Q: What does LDA on r2SCAN+rVV10 geometries give for a shorted capacitor of tetragonal (P42/nmc) ZrO2 (100) between O-ended IrO2(100) electrodes (8 cation planes thick, clamped to the polar phase's lattice, pseudocubic indices, fourfold axis in the plane along the polar phase's long axis, rutile IrO2 strained to fit the film, single domain) (remark: not checked against measurements; an electrode reconstructed in the reference capacitor; an interface reacted in the reference capacitor; the film didn't stay polar in the reference capacitor)?
A: The energy relative to the same capacitor with a film that started polar is -3 meV per formula unit.

Task: estimate the DD-r2SCAN result for Na on Zn's site next to Na on Zn's site in wurtzite ZnO (space group P63mc) (in its lowest form at each charge) (remark: the pair may not be bound; not checked against measurements).
Answer: relaxation volume (charge -2, Fermi level at the valence band top) 9.6 Å³, relaxation volume (charge -2, Fermi level at the conduction band bottom) 4.7 Å³, slope of the formation energy with tensile biaxial strain in the (001) plane (charge -2, Fermi level at the valence band top) -119 meV/%, slope of the formation energy with tensile strain under uniaxial stress along [100] (charge -2, Fermi level at the valence band top, minimum over orientations) -34 meV/% and slope of the formation energy with tensile strain under uniaxial stress along [100] (charge -2, Fermi level at the valence band top, maximum over orientations) -32 meV/%

Task: estimate the r2SCAN+rVV10 result for the reaction Mg(C5H5)2(g) → MgC5H5* + C5H5* (dissociative adsorption; MgC5H5 goes to the Ga atom and C5H5 to the P atom) at two top atoms that face each other across a trough (bare Ga and bare P) on clean GaP (110) facet (1.25 nm² supercell) (remark: the saddle covers only part of the step).
Answer: zero-point correction to the activation barrier (from the adsorbed state) -0.01 eV and zero-point correction to the transition-state energy (relative to the separated reactants) -0.01 eV

Q: What does ωB97M-V//r2SCAN+rVV10 give for acetylacetone (enol) adsorbed on 4H-SiC(000-1), with one H on each top C atom (adsorbed as the whole molecule, 1.02 per square nanometre) (remark: not checked against measurements)?
A: The adsorption energy (negative if bound) is -0.59 eV.

Q: What does B3LYP-D4/C-PCM with no outer waters give for [Zr(C9H6NO)(OH)(H2O)4]2+ in water (distorted pentagonal bipyramidal, singlet, ligand bound by 1 phenolic O and 1 ring N; ligand, in any protonation state: 8-hydroxyquinolinate)?
A: The bond length from Zr to the ligand's phenolic O is 2.064 Å, the bond length from Zr to the ligand's ring N is 2.363 Å, the bond length from Zr to hydroxide is 1.917 Å, the shortest bond length from Zr to water is 2.255 Å and the longest bond length from Zr to water is 2.317 Å.

Q: What does DD-RSH-CAM give for K on Sn's site in rutile SnO2 (space group P42/mnm) (remark: the host's gap may be too wide)?
A: The transition level above valence band (+1/0) is 1.95 eV, the transition level below conduction band (+1/0) is 2.19 eV, the transition level above valence band (0/-1) is 2.22 eV and the transition level below conduction band (0/-1) is 1.93 eV.

Task: estimate the HSE06 ΔSCF on r2SCAN+rVV10 geometries result for a surface Al atom (bonded to 4 O, and to O of the adsorbate; 1.5 Å below the adsorbate-free surface's top heavy atom) beside intact adsorbed acetylacetone (enol) on hydroxylated (0001) surface of α-Al2O3 with OH coverages of 5.1 nm⁻² (terminal) and 5.1 nm⁻² (bridging) (adsorption density 0.73 nm⁻²) (remark: a bond of the surface opens).
Answer: core-level Al 2p3/2 binding-energy shift (relative to the substrate's own line) 0.51 eV

Q: What does ωB97M-V/C-PCM//B3LYP-D4 give for In(OH)2(H2O)–PH2 + H3O⁺(aq) (In–P acid hydrolysis, InP cluster model) (with 2 extra water molecules treated explicitly, 1 mol L⁻¹ etchant, via hydrolysis) (remark: this method missed its lab check; the change with temperature is unreliable; the metal has fewer neighbors than in many solids, so may react far more easily than its film; the metal may hold too few waters; ωB97M-V's barriers on metals are below measured ones)?
A: The log10 of the Eyring rate per bond in s⁻¹ (80 °C, 1 mol/L of etchant) is -1.6 and the log10 of the Eyring rate per bond in s⁻¹ (160 °C, 1 mol/L of etchant) is 1.0.

Q: What does LAK on r2SCAN geometries give for an O atom (bonded to 1 In, 1 Ga and 1 Zn at 1.89 to 2.05 Å) in amorphous InGaZnO_x (In/Ga/Zn molar ratio 1/2/1) (quenched, defect-free, sample ID 7) (remark: such values missed their lab check; a learned potential made the glass)?
A: The quadrupole coupling C_Q of ¹⁷O is 4.78 MHz.

Task: estimate the r2SCAN on r2SCAN+rVV10 geometries result for one NH3 molecule in fluorinated silicate glass (SiOF) containing 7 at.% F (Si36F8O68 cell) (at one cell's bottleneck, in a ring of 10 Si and 10 O atoms, centred 2.28 Å from the nearest atom of the undisturbed glass, closest contact H to O 2.07 Å) (remark: not checked against measurements; the glass is a bond-switching model).
Answer: barrier to permeation (highest point of the easiest path through the glass, relative to the free gas) 0.33 eV and barrier to diffusion (highest point of the easiest path through the glass, relative to the lowest site) 0.74 eV

Q: What does HSE06 give for Zn on Ge's site in rutile GeO2 (space group P42/mnm) (charge -1, spin 1/2, about D2h symmetry, nucleus: O with 3 Ge at 1.87 to 1.91 Å, 4.43 Å from the atom with the most spin, mean of 8 alike)?
A: The isotropic ¹⁷O hyperfine coupling a is -1.44 MHz, the axial ¹⁷O hyperfine coupling b (A∥ = a + 2b) is -2.41 MHz, the quadrupole coupling eQVzz/h of ¹⁷O is 7.90 MHz, the field-gradient asymmetry η is 0.11, the net spin on the atom (in its Voronoi cell) is 0.012 electrons and the net p spin on the atom (in its PAW sphere) is 0.011 electrons.

Task: estimate the r2SCAN result for a potassium atom occupying a tantalum lattice site in TaN (space group P-6m2) (remark: not checked against measurements; a structure wasn't relaxed in its final electronic state).
Answer: solution energy (against bulk K and bulk Ta) 7.05 eV

Q: What does r2SCAN+rVV10//rev-vdW-DF2 give for the surface reaction CH2CH2C(O)CHCCCH_ads → CH2CH2CO_ads + CHCCCH_ads over Ir(100) (remark: not checked against measurements)?
A: The reaction energy (each species adsorbed separately) is -0.51 eV.

Q: What does PBEsol on HSE06 geometries give for the complex formed by a gallium atom occupying an indium lattice site and a carbon atom occupying an oxygen lattice site in bixbyite In2O3 (charge +3, spin 1/2, on the In site with 6 O at a mean 2.19 Å, about C1 symmetry, nucleus: O with 4 In at 2.13 to 2.34 Å, 2.13 Å from the atom with the most spin) (remark: probably depends on the cell's size)?
A: The isotropic ¹⁷O hyperfine coupling a is -48.9 MHz, the axial ¹⁷O hyperfine coupling b (A∥ = a + 2b) is -1.98 MHz, the quadrupole coupling eQVzz/h of ¹⁷O is 3.17 MHz and the net spin on the atom (in its Voronoi cell) is 0.025 electrons.

Q: What does r2SCAN on HSE06 geometries give for a technetium atom occupying a silicon lattice site in α-quartz SiO2 (charge 0, spin 1/2, about C2 symmetry, nucleus: Tc with 4 O at 1.85 to 1.86 Å, part of the defect and with the most spin) (remark: transition-metal guests' couplings missed their lab check; the ground state is unsure; the orbital term is left out, and may be large)?
A: The isotropic ⁹⁹Tc hyperfine coupling a is -491 MHz and the axial ⁹⁹Tc hyperfine coupling b (A∥ = a + 2b) is -120 MHz.

Q: What does r2SCAN-D4/SMD//B3LYP-D4 give for the aqueous oxidation of the Ge-Ge bond of GeH2-Ge on an edge of a ten-atom cage cut from germanium and capped with H, as on a (100) face (a cluster model of germanium) by H2O2 (3 further explicit waters, etchant at 1 mol/L, one-step oxidation) (remark: this method missed its lab check)?
A: The Gibbs energy of the reactant complex relative to the separated reactants (25 °C) is 23.1 kJ/mol, the Gibbs energy of the transition state relative to the separated reactants (2 Ge-O bonds form, Ge-Ge breaks, O-O breaks and H transfer, 25 °C) is 104.7 kJ/mol and the Gibbs energy of the product complex relative to the separated reactants (25 °C) is -310.1 kJ/mol.

Q: What does rev-vdW-DF2 give for the reaction Ni(iPr-dad)2* → Ni(CH3CH(CH3)NCHCHNC(CH3)CH3)(iPr-dad)* + H* on Ni/Si-terminated NiSi(111) precovered with 2.6 Si per nm² (1.54 nm² cell, iPr-dad: 1,4-diisopropyl-1,4-diazabutadiene) (remark: DFT didn't follow the whole path)?
A: The C-H distance in the transition state (breaking bond) is 1.73 Å, the magnitude of the transition state's imaginary frequency (rigid slab) is 617 cm-1, the net Bader charge on the adsorbate in the transition state is -0.06 e and the zero-point correction to the forward barrier is -0.19 eV.

Task: estimate the PBEsol on HSE06 geometries result for Be on Ga's site next to Sn on Ga's site in β-Ga2O3 (space group C2/m) (charge +1, spin 1/2, on the Ga site with 4 O at a mean 1.84 Å and the Ga site with 6 O at a mean 2.00 Å, about Cs symmetry, nucleus: Ga with 6 O at 1.92 to 2.10 Å, 2.1 Å from the atom with the most spin, mean of 2 alike) (remark: the isotropic part lacks core polarization).
Answer: isotropic ⁶⁹Ga hyperfine coupling a -52.2 MHz and axial ⁶⁹Ga hyperfine coupling b (A∥ = a + 2b) -0.89 MHz

Task: estimate the PBEsol result for the band of the As-H stretch of AsH2 bonded to Si (the lower in wavenumber of 2 such; one mode per cell) at the reacting site after the step AsH3(g) → AsH2* + H* (at the two atoms of one dimer (bare Si and bare C)) on bare Si(001)-2×1 (2.4 nm² surface cell) (remark: not checked against measurements; the product may have lower forms; rough, from few k-points).
Answer: infrared intensity (per cell, summed over both in-plane directions) 42 km/mol

Q: What does HSE06 on r2SCAN+rVV10 geometries give for a parallel bilayer of MgCl2 on PtS2 in AbC AbC stacking (sites lettered from the bottom, anions in capitals, strained to a common lattice) (remark: not checked against measurements)?
A: The computed band gap is 2.61 eV.

Task: estimate the ωB97M-V/SMD//B3LYP-D4 result for the first intermediate in the aqueous oxidation of the Si-Si bond of Si(OH)3-Si(SiH3)(GeH3)2 (a cluster model of SiGe) by peracetic acid (3 further explicit waters, etchant at 1 mol/L, multistep oxidation; at this point: adduct).
Answer: Si-Si Wiberg bond order (bond to the leaving group) 0.79, intrinsic atomic orbital charge on the central Si 1.55 e and intrinsic atomic orbital charge on the leaving Si -0.16 e

Q: What does PBE0-D3(BJ)/SMD//B3LYP-D4 give for Sn–O bond cleavage in Sn(OH)3-OSn(OH)3 (a cluster model of SnO2) by H3PO4 in aqueous solution (plus 3 explicit H2O, etchant conc. 1 M, route beginning with attachment of the incoming group to the metal) (remark: this method missed its lab check; includes the metal's uptake of water; the metal may hold too few waters; forms with a further bridge, which can be much lower, were left out)?
A: The Gibbs energy of the reactant complex relative to the separated reactants (25 °C) is -72.3 kJ/mol, the Gibbs energy of the intermediate relative to the separated reactants (with the bond whole and a new group other than water on the metal, 25 °C) is -101.2 kJ/mol, the Gibbs energy of the second transition state relative to the separated reactants (Sn-O breaks, 25 °C) is -59.8 kJ/mol and the Gibbs energy of the product complex relative to the separated reactants (25 °C) is -85.5 kJ/mol.

Task: estimate the RPBE on rescaled rev-vdW-DF2 geometries result for outward migration of N at the FM Co(0001) surface (subsurface (up to 2.15 Å deep) → surface, most stable site of each, for the weakest-bound N at 10.5 atoms/nm² (5/cell), others still adsorbed) (remark: not checked against measurements; metastable, as a structure with another adatom moved lies lower; a lower route may have been missed).
Answer: overall barrier (without zero-point energy) 0.86 eV

Task: estimate the LDA result for polar o-HfO2 with 6.25% of the cations replaced by Gd and 1.56% of the O sites left vacant as compensation (film constrained in plane to the (111) net of the polar phase, biaxially strained by 0%, own lowest-energy orientation, alloy modeled by one Hf30Gd2O63 SQS) (remark: not checked against measurements).
Answer: shortest edge of the pseudocubic cell 4.998 Å, middle edge of the pseudocubic cell 5.035 Å and longest edge of the pseudocubic cell 5.194 Å